Simulation summary

At the HSE06 level, MgSi2O3(SO4)2 (C2) shows a heat of formation of -2.2 eV/atom.

According to GGA-PBE, La2MgFeO6 (P21/c) has a density of 6.09 g/cc and a cohesive energy per atom of 6.01 eV/atom.

At the r²SCAN+U level, Sr3Ca2Fe3O12 (R3) (remark: the magnetic order is undecided) shows a largest atomic magnetic moment of 3.78 Bohr magnetons, a magnetization of 0.58 T, a magnitude of the spin polarization at the Fermi level of 97 % and an energy advantage of parallel spin alignment over the best alternative arrangement of 0.0 meV per magnetic atom.

At the r²SCAN+U+rVV10 level, Co3Mo2Br12 (P31m) shows a V/N of 27 Å3/atom.